We ran GGA-PBEsol on Al2Ga2InSb5 in R3m and found that its formation energy is -0.09 eV per atom.

We ran GGA-PBEsol on AlB2-type YB2 in P6/mmm and found that its formation energy is -0.64 eV per atom.

When a 2D slab of antimony telluride in R-3m (layer number N = 1) is calculated with PBE+D3(BJ), the mean nearest-neighbor separation is 3.022 angstrom, the thickness d from the bottommost to the topmost atom is 7.412 angstrom and the a is 4.234 angstrom.

We ran rSCAN on Fe2Li2PAs in P4mm (remark: doubtful: it includes the strain energy of another functional's geometry) and found that its formation energy is -0.46 eV per atom.

We ran GGA-PBEsol on SnGe in F-43m and found that its density of states within about 0.4 eV of the Fermi energy is 0.058 states/eV per atom.

When CSi2 in Cm is calculated with PET-OMAD-S (machine-learned potential), the bulk modulus K is 143 GPa.

We ran SevenNet-l3i5 (machine-learned potential) on GaIn2ScO6 in P-6m2 (remark: without LO-TO splitting) and found that its highest Γ-point phonon frequency is 611 cm^-1.

We ran LAK on a 2D slab of ScSbSeTe2 in R3m (layer number N = 1) (remark: doubtful) and found that its CBM depth below vacuum is 3.93 eV.

When a neutral W vacancy (VW) in WTiLi2O6 in R3 (40-atom supercell, referenced to the pure elements) is calculated with GGA-PBEsol (remark: doubtful: it includes the strain energy of another functional's geometry), the formation enthalpy is 12.29 eV.

When InScGaAlO6 in Cm is calculated with LAK (remark: doubtful), the hole eff. mass (directional harmonic avg.) is 2.381 m_e.

When ScInO3(001) surface in C2/m (d_slab = 19.9 Å) is calculated with GGA-PBE, the mean nearest-neighbor separation is 2.091 angstrom, the height difference between the highest and lowest nuclei in the film is 17.74 angstrom and the closest atom–atom distance is 2.000 angstrom.

We ran PBE+D3(BJ) on a 2D slab of In2BiSbTe6 in Cm (layer number N = 1) and found that its cleavage energy is 0.44 J/m².